Simulation summary

Calculations on an O atom (bonded to 3 Ga at 1.85 to 1.86 Å) in low-density amorphous InGaZnO4 (5.24 g/cm³) (quenched structure 3, no defects) with r2SCAN meta-GGA (remark: such values missed their lab check; a learned potential made the glass) yield a quadrupole coupling C_Q of ¹⁷O of 5.35 MHz and a field-gradient asymmetry η of 0.21.